| formula | symmetry | case | theory | remark | result |
|---|---|---|---|---|---|
| the reaction CH2CH2OH* → CH2CHOH* + H* on Ni(111) | - | - | rev-vdW-DF2 | - | C-H distance in the transition state (breaking bond) 1.42 Å; magnitude of the transition state's imaginary frequency (rigid slab) 824 cm-1; net Bader charge on the adsorbate in the transition state -0.29 e; zero-point correction to the forward barrier -0.20 eV |
| one N2 molecule on suspended single-layer h-BN with a tetravacancy (one N plus its three neighbors) whose 6 edge atoms are substituted with O | - | - | rev-vdW-DF2 on r²SCAN+rVV10 geometries | r2SCAN+rVV10 missed its lab check on the few such cases measured | adsorption energy (in its physisorption well, negative if bound) -0.140 eV |
| α-quartz SiO2 | P3221 | Al on Si's site next to interstitial Cu, charge 0, C1 symmetry, local vibrational mode: the only one, mostly of atoms other than the defect's Al, in a phonon gap | HSE06 at r²SCAN's lattice | its lab check passed, but had no case like this | harmonic wavenumber 1015 cm-1 |
| gaseous GaH(OH)⁻ | - | anion of: hydrido(hydroxo)gallium | ωB97M-V//ωB97X-D3(BJ) | - | ground-state spin multiplicity 1 |